Computed values

We ran MS0 on a (110) slab of Cl6 Cs2 Se1 (No. 225) (7.3 Å thick film) (remark: doubtful: it includes the strain energy of another functional's geometry) and found that its γ_surf is 0.11 J m⁻².